{"formula": "C interstitial near SiO2 on polar-face 4H-SiC", "case": "0.6 Å into the amorphous SiO2 from interface 2, the C face, (000-1), of 4H-SiC against SiO2, bonded to 1 C + 2 O at charge +2, bonded to 1 C + 1 H + 1 O + 1 Si at charge -2", "xc": "r²SCAN", "remark": "one site in one model; a metastable level in HSE06; includes a wider rearrangement of the stack; the same calculation in HSE06 missed its lab check", "defect level (+2/+1) above E_V of 4H-SiC [eV]": 0.03}